Simulation summary

## low-density amorphous structure of InGaZnO4 at 5.53 grams per cubic centimetre, In atom (bonded to 5 O; to 6 O without the defect; 2.42 Å from the defect) at an O vacancy holding one H (charge +1; as H on metal; the missing O was bonded to 3 In and 1 Ga; nearest metals Ga at 1.9 Å, In at 2.3 Å, In at 2.4 Å, In at 2.5 Å and In at 3.0 Å)
r2SCAN results
remark: such values missed their lab check, which had only other elements; a learned potential made the glass
¹¹⁵In NQCC (C_Q): 226 MHz
η (EFG): 0.86